BaCa₂PbO (space group P4/mmm, No. 123); GGA-PBEsol (remark: doubtful: the cell and its end members may not have kept one structure); energy of mixing from Ba3PbO and Ca3PbO in the Pm-3m structure: 96.60 meV/atom